Computed values

Q: What does DFT-PBEsol give for perovskite BaTiO3:La,Ga (4 La_Ba + 4 Ga_Ti per 8 f.u.) (unstressed Cc phase, one quasi-random configuration, a ≤ b ≤ c in the pseudocubic frame) (remark: not checked against measurements; includes local shifts around the defects)?
A: The mean polar displacement of Ti along a is 0.011 Å, the mean polar displacement of Ti along b is 0.011 Å and the mean polar displacement of Ti along c is 0.040 Å.

Task: estimate the r2SCAN+rVV10 result for Hf(Mg) in tetragonal ordered Mg0.5Zn0.5Se [P-4m2, No. 115] (ordered alloy) (remark: the spin is unsure).
Answer: unpaired electrons (charge +2) 0.0, unpaired electrons (charge +1) 1, unpaired electrons (charge 0) 0.0 and local moment on the Hf atom (charge +1, in its PAW sphere) 0.62 μB

Task: estimate the TASK result for V_O–N complex near the a-ZrO2/a-SiO2 interface (depth in a-ZrO2 = 0.3 Å, relative to interface 1) (remark: one site in one model; the same calculation in HSE06 missed its lab check).
Answer: transition level above valence band of amorphous ZrO2 (+1/-1) 1.02 eV

Q: What does r2SCAN ΔSCF give for a hydroxyl's O at an O vacancy holding two H (charge +2) in amorphous gallium zinc oxide with an atomic Ga:Zn ratio of 2:1 (remark: a learned potential made the glass; without the cell's charged background, about 0.2 eV higher per unit of positive charge; some sites include a lasting rearrangement of the glass)?
A: The core-level O 1s binding-energy shift (relative to its element's mean in the defect-free film, mean over 8 sites) is 1.78 eV, the core-level O 1s binding-energy shift (relative to its element's mean in the defect-free film, lowest of 8 sites) is 0.66 eV and the core-level O 1s binding-energy shift (relative to its element's mean in the defect-free film, highest of 8 sites) is 2.17 eV.

Q: What does hybrid DFT (HSE06) give for Li(Ga)–Zn(Ga) in α-GaN (spin magnetic moments of 2 and 1 μB in charge states -1 and -2, respectively) (remark: the pair isn't bound at some charges; from an extrapolated curve; such values missed their lab check)?
A: The relaxation energy (charge -1, from the geometry of charge -2) is 0.55 eV and the Huang Rhys factor (charge -1, from the geometry of charge -2) is 13.

Task: estimate the DFT (r2SCAN) result for Au(Ge) in diamond-cubic Ge (energetically preferred configuration in each charge state) (remark: the spin is unsure).
Answer: lowest principal value of the elastic dipole (positive if it expands the crystal) (charge +1, Fermi level at the valence band top) -2.0 eV, middle principal value of the elastic dipole (positive if it expands the crystal) (charge +1, Fermi level at the valence band top) -2.0 eV and highest principal value of the elastic dipole (positive if it expands the crystal) (charge +1, Fermi level at the valence band top) 9.6 eV

Q: What does r2SCAN with a full core hole give for an O atom (neighbours Ga at 1.84 Å (which has 4 O), Ga at 1.86 Å (4 O), Zn at 1.98 Å (4 O)) in amorphous gallium zinc oxide with an atomic Ga:Zn ratio of 1:1 (quenched sample no. 7, free of defects, convolved with a 1 eV broadening function, energies calibrated on the observed peak of ZnO) (remark: not checked against measurements; a learned potential made the glass)?
A: The peak cross-section of the O K-edge absorption (1st of 2 peaks) is 1.14 Mb and the peak cross-section of the O K-edge absorption (2nd of 2 peaks) is 1.27 Mb.

Task: estimate the vdW-DF2 result for triethylaluminium on clean Pd(111) (coverage 0.95 per nm², reacted: split into AlC2H5 (on Pd) and 2 × C2H5 (on Pd), 2 Al-C bonds opened) (remark: the same calculation in r2SCAN+rVV10 missed its lab check; counts from the monomer, though the vapour can be largely dimers; other products may be lower).
Answer: reactive adsorption energy from the gas (negative if exothermic) -2.23 eV

Task: estimate the HSEsol result for a substitutional technetium impurity at the zinc site in wurtzite zinc oxide [No. 186] (lowest-energy configuration for each charge state) (remark: the spin is unsure; not checked against measurements).
Answer: relaxation volume (charge +2, Fermi level at the valence band top) 10.3 Å³, relaxation volume (charge +2, Fermi level at the conduction band bottom) 15.0 Å³, slope of the formation energy with tensile biaxial strain in the (001) plane (charge +2, Fermi level at the valence band top) -183 meV/%, slope of the formation energy with tensile strain under uniaxial stress along [100] (charge +2, Fermi level at the valence band top, minimum over orientations) -53 meV/% and slope of the formation energy with tensile strain under uniaxial stress along [100] (charge +2, Fermi level at the valence band top, maximum over orientations) -45 meV/%

Q: What does ωB97M-V//r2SCAN+rVV10 give for the reaction Zr* + 4 F* + 3 HI(g) → Zr vacancy + ZrFI3(g) + 3 HF(g) at a top Zr atom (originally bonded to 6 F; already out on the surface, 6.4 Å from its lattice site) on m-ZrO2(-111) fluorinated to 18.0 F per nm² (1.33 nm² supercell with the surface rebuilt) (remark: r2SCAN+rVV10 missed its lab check on which materials etch; the surface has many rebuilt forms, and lower ones may exist; the surface is metastable, as it has a lower form)?
A: The overall reaction energy per atom removed is 3.59 eV.

Q: What does r2SCAN+rVV10 give for the band of the antisymmetric C-H stretch of CH3 bonded to Si (2 modes per cell) at the reacting site after the step SiH3CH3(g) → SiH2CH3* + H* (at the two atoms of one dimer (bare Ge and bare Ge)) on otherwise H-covered Si(001)-2×1 (2.4 nm² cell) (remark: not checked against measurements; the product may have lower forms)?
A: The infrared intensity (per cell, field normal to the surface) is 3.6 km/mol.

Task: estimate the harmonic transition-state theory on r2SCAN+rVV10//rev-vdW-DF2 result for SiH3N(CH3)2* → N(CH3)2* + SiH3* on I-precovered, Si-terminated TaSi2(10-12) (6.5 I/nm²) (1.53 nm² of surface per periodic cell) (remark: the same calculation in rev-vdW-DF2 missed its lab check on clean surfaces' barriers; the surface itself rearranges; an adsorbed state may be short-lived; it may split as it lands; the layer rearranges into a higher form than its reference, and a lower one may exist; the search may have missed a lower arrangement of the layer; may be too fast, as any rise to the separated fragments isn't counted).
Answer: log10 of the forward rate constant in s⁻¹ (200 °C) -23.4, log10 of the forward rate constant in s⁻¹ (300 °C) -17.8 and log10 of the forward rate constant in s⁻¹ (400 °C) -13.8

Task: estimate the hybrid DFT (HSE06) result for a Si dangling bond (backed by three Si, a centre of the Pb family) with added F near the interface of HfO2 over a SiO2 interfacial layer on Si(110) (distance from interface 4 0.6 Å, within Si, underside (110) face adjoining SiO2) (remark: one site in one model; shallow levels aren't counted; a lower structure may be missing).
Answer: stable charge across the gap of Si 0.00 e

Q: What does RPBE//rev-vdW-DF2 give for the reaction Al(CH3)2ClF* + ZrF3* → Zr(CH3)F3* + Al(CH3)ClF* on Al-terminated D023-ZrAl3(110) (remark: this method puts whole depositions too far uphill)?
A: The reaction energy (each species adsorbed separately) is -0.36 eV.

Q: What does DFT (r2SCAN) give for P(i) in zinc-blende GaP [F-43m, No. 216] (C2 geometry, q = -1)?
A: The bond length P-P (at the defect, 64-site cell, one k-point) is 2.161 Å and the net spin moment is 0 μB.

Task: estimate the optB88-vdW//rev-vdW-DF2 result for Ti(CH3CH(CH3)O)4* -> Ti(CH3CH(CH3)O)3* + CH3CH(CH3)O* on Si-terminated C54-TiSi2(111) with 7.7×10¹⁴ Cl cm⁻² preadsorbed (1.82 nm² of surface per periodic cell) (remark: the same calculation in rev-vdW-DF2 missed its lab check on clean surfaces' barriers; the surface itself rearranges; the layer rearranges into a higher form than its reference, and a lower one may exist; may include a further rebuilding of the surface; any barrier to entering the layer is left out).
Answer: energy of the transition state relative to the gas-phase reactant -0.26 eV

Task: estimate the r2SCAN with HSE06 band edges result for C on Al's site in InAlP2 [P-4m2] (in the growth that favours it most, with chemical potentials relative to the elements of 0 eV for C and -1.49 eV for Al) (remark: not checked against measurements).
Answer: formation energy with Fermi level at valence band top (charge +1) 2.96 eV, formation energy with Fermi level at valence band top (charge 0) 4.21 eV, formation energy with Fermi level at valence band top (charge -1) 5.74 eV, formation energy with Fermi level at valence band top (charge -2) 8.18 eV and formation energy with Fermi level in mid gap 4.09 eV

Q: What does LAK on r2SCAN geometries give for an O atom (of a hydroxyl; neighbours In at 2.12 Å (which has 5 O), In at 2.14 Å (5 O), In at 2.63 Å (6 O); H at 0.991 Å; 0.99 Å from the defect) at interstitial H (charge +1; as a hydroxyl; nearest metals Ga at 2.6 Å, In at 2.7 Å, In at 2.8 Å, In at 2.9 Å and Zn at 3.3 Å) in amorphous 5:1:6 indium-gallium-zinc oxide (remark: such values missed their lab check; a learned potential made the glass; the sign means little, as η is near 1)?
A: The quadrupole coupling C_Q of ¹⁷O is -5.79 MHz and the field-gradient asymmetry η is 0.84.

Q: What does PBEsol on HSE06 geometries give for N(O)–Si(Al) in theta-Al2O3 (spin-1/2 center with net charge +1 and roughly C1 symmetry, on the aluminum site surrounded by 4 O at 1.77 Å on average and the oxygen site surrounded by 3 Al at 1.79 Å on average)?
A: The net spin on all the Al atoms is 0.00 electrons, the net spin on all the N atoms is 0.73 electrons, the net spin on all the O atoms is 0.26 electrons and the net spin on all the Si atoms is 0.01 electrons.

Q: What does DFT (r2SCAN) give for an O atom (bonded to 1 In, 2 Ga and 1 Zn; 3.52 Å from the defect) at an O vacancy holding one H (charge +1; as H on metal; the missing O was bonded to 1 In, 1 Ga and 2 Zn; nearest metals Zn at 1.8 Å, Zn at 1.9 Å, In at 2.2 Å, Ga at 2.3 Å and Zn at 3.4 Å) in amorphous 2:1:3 indium-gallium-zinc oxide (remark: such values missed their lab check; a learned potential made the glass)?
A: The quadrupole coupling C_Q of ¹⁷O is 2.28 MHz and the field-gradient asymmetry η is 0.82.

Task: estimate the r2SCAN+rVV10 result for a shorted FeCAP made of (111)-oriented Pca21 ZrO2 and Ru(0001) electrodes (6 cation planes thick, hcp Ru strained to fit the film, abrupt single-domain model, polarization counted from cubic fluorite, with 1/2 H added for each outermost cation at its top interface, polarized toward the top interface, planes counted from the interface that the polarization points away from) (remark: not checked against measurements).
Answer: density of states at the Fermi level in cation plane 1 0.087 per eV per cation, density of states at the Fermi level in cation plane 2 0.0047 per eV per cation, density of states at the Fermi level in cation plane 3 0.00026 per eV per cation, density of states at the Fermi level in cation plane 4 0.00019 per eV per cation, density of states at the Fermi level in cation plane 5 0.0041 per eV per cation and density of states at the Fermi level in cation plane 6 0.074 per eV per cation

Q: What does optB88-vdW//rev-vdW-DF2 give for the reaction Si2H6* → 2 SiH3* on Ru(10-15) precovered with 2.4 Me-amd per nm² (1.69 nm² cell, Me-amd: N,N'-dimethylacetamidinate) (remark: not checked against measurements; an adsorbate has partly split; an adsorbed state may be short-lived; it may split as it lands)?
A: The reaction energy (each species adsorbed separately) is -0.72 eV.

Q: What does HSE06 on r2SCAN geometries give for a Zn atom (with a share of the trapped electrons; neighbours O at 1.94, 1.99 and 1.99 Å; nearest metal In at 2.58 Å; 2.2 Å from the defect) at an O vacancy with one H 2.7 Å away (charge -1; as H on metal; the missing O was bonded to 1 In and 3 Zn; the metals nearest to the vacant site are In at 1.4 Å, Zn at 2.2 Å, Zn at 2.4 Å, Zn at 3.0 Å and In at 3.2 Å) in non-crystalline InGaZnO4 (remark: such values missed their lab check; a learned potential made the glass; metals trap two of the electrons, and in HSE06 such forms are almost never as stable as charge +1; includes a lasting rearrangement of the glass)?
A: The quadrupole coupling C_Q of ⁶⁷Zn is 11.5 MHz and the field-gradient asymmetry η is 0.40.

Q: What does r2SCAN+rVV10 give for the band of the Si-O stretch of OH bonded to Si (mixed with the bend of OH bonded to Si; motion of the slab's own bonds; the higher in wavenumber of 2 such; 4 modes per cell) on α-cristobalite SiO2(101) with 4.9 single silanols per nm² (1.6 nm² cell)?
A: The mean length of the stretching bonds is 1.629 Å, the Cartesian force constant between the bond's two atoms (along the bond) is 26.5 eV/Å² and the share of the named motion in the band is 46 %.